Computed values

Task: estimate the r2SCAN meta-GGA result for AgGa4Al3 (C2/m).
Answer: Ga–Al nearest-neighbor distance 2.67 Å, shortest Ga–Ga distance 2.71 Å and Ag–Al nearest-neighbor distance 2.79 Å

Task: estimate the r²SCAN+rVV10 result for CH3KO4S (P21/c, #14).
Answer: H–C nearest-neighbor distance 1.09 Å, C–O nearest-neighbor distance 1.44 Å, O–S nearest-neighbor distance 1.45 Å and K–O nearest-neighbor distance 2.72 Å

Q: What does r2SCAN meta-GGA give for Y2Fe3Ge4 (Cmce, #64)?
A: The Fe–Ge nearest-neighbor distance is 2.43 Å and the Y–Ge nearest-neighbor distance is 2.97 Å.

Task: estimate the r2SCAN meta-GGA result for CuNbS3 (Cmcm, #63).
Answer: Cu–S nearest-neighbor distance 2.22 Å and Nb–S nearest-neighbor distance 2.55 Å

Q: What does r2SCAN meta-GGA give for NbV3Mo2 (P4/mmm, #123)?
A: The V–Mo nearest-neighbor distance is 2.62 Å and the Nb–V nearest-neighbor distance is 2.74 Å.

Task: estimate the r²SCAN+rVV10 result for Cs2Ag2PaSe4 (C2/m, #12).
Answer: Ag–Se nearest-neighbor distance 2.66 Å, Pa–Se nearest-neighbor distance 2.87 Å and Cs–Se nearest-neighbor distance 3.58 Å

Task: estimate the r²SCAN+rVV10 result for C34H22S4 (C2/m, #12).
Answer: C–H nearest-neighbor distance 1.08 Å, shortest C–C distance 1.37 Å and C–S nearest-neighbor distance 1.74 Å

Task: estimate the r²SCAN+rVV10 result for Y8SiAs3Te4 (R-3m, #166).
Answer: Y–Si nearest-neighbor distance 2.84 Å, Y–As nearest-neighbor distance 2.87 Å and Y–Te nearest-neighbor distance 3.11 Å

Task: estimate the r2SCAN meta-GGA result for Sc4CoRu2Ga (R-3m, #166).
Answer: Sc–Co nearest-neighbor distance 2.69 Å, Sc–Ru nearest-neighbor distance 2.74 Å and Sc–Ga nearest-neighbor distance 2.82 Å

Task: estimate the r²SCAN+rVV10 result for KNa2SbI6 (R3, #146).
Answer: Sb–I nearest-neighbor distance 3.01 Å, Na–I nearest-neighbor distance 3.14 Å and K–I nearest-neighbor distance 3.39 Å

Q: What does r2SCAN meta-GGA give for Sc4Mg3Pd (P4/mmm)?
A: The Sc–Pd nearest-neighbor distance is 2.88 Å and the Sc–Mg nearest-neighbor distance is 3.09 Å.

Task: estimate the r2SCAN meta-GGA result for Ba2Mg3In4 (Cmce, #64).
Answer: Mg–In nearest-neighbor distance 2.97 Å and Ba–In nearest-neighbor distance 3.60 Å

Q: What does r2SCAN meta-GGA give for Ba8Mg (I4/mmm, #139)?
A: The Ba–Mg nearest-neighbor distance is 3.99 Å and the shortest Ba–Ba distance is 4.29 Å.

Task: estimate the r²SCAN+U result for LiNiScF6 (P42nm, #102).
Answer: Ni–F nearest-neighbor distance 2.00 Å, Li–F nearest-neighbor distance 2.02 Å and Sc–F nearest-neighbor distance 2.02 Å

Task: estimate the r2SCAN meta-GGA result for In6GaSn2 (C2/m, #12).
Answer: Ga–Sn nearest-neighbor distance 3.03 Å, In–Sn nearest-neighbor distance 3.09 Å and shortest In–In distance 3.13 Å

Q: What does r²SCAN+rVV10 give for Sb4O5F2 (P21)?
A: The Sb–O nearest-neighbor distance is 1.95 Å and the Sb–F nearest-neighbor distance is 2.05 Å.

Task: estimate the r²SCAN+rVV10 result for K2CdNpSe4 (P2/m, #10).
Answer: Np–Se nearest-neighbor distance 2.82 Å, Cd–Se nearest-neighbor distance 2.84 Å and K–Se nearest-neighbor distance 3.21 Å

Task: estimate the r²SCAN+rVV10 result for Pb4Sb6S13 (C2/m).
Answer: Sb–S nearest-neighbor distance 2.42 Å and Pb–S nearest-neighbor distance 2.77 Å

Task: estimate the r2SCAN meta-GGA result for BaPd2In4 (Pnma).
Answer: Pd–In nearest-neighbor distance 2.69 Å and Ba–In nearest-neighbor distance 3.58 Å

Q: What does r²SCAN+rVV10 give for CsPmCdTe3 (Cmcm, #63)?
A: The Cd–Te nearest-neighbor distance is 2.80 Å, the Pm–Te nearest-neighbor distance is 3.18 Å and the Cs–Te nearest-neighbor distance is 3.81 Å.

Task: estimate the r2SCAN meta-GGA result for MgAu2Al3 (Pmc21, #26).
Answer: Au–Al nearest-neighbor distance 2.53 Å and Mg–Au nearest-neighbor distance 2.81 Å

Task: estimate the r²SCAN+rVV10 result for InSnCl3 (R3c, #161).
Answer: Sn–Cl nearest-neighbor distance 2.61 Å and In–Cl nearest-neighbor distance 3.07 Å

Q: What does r2SCAN meta-GGA give for ScNi9In2 (R-3m, #166)?
A: The shortest Ni–Ni distance is 2.38 Å, the Ni–In nearest-neighbor distance is 2.74 Å and the Sc–Ni nearest-neighbor distance is 2.77 Å.

Task: estimate the r²SCAN+rVV10 result for Ba2Bi3Sb2 (C2/m, #12).
Answer: Bi–Sb nearest-neighbor distance 3.05 Å, shortest Bi–Bi distance 3.28 Å and Ba–Sb nearest-neighbor distance 3.60 Å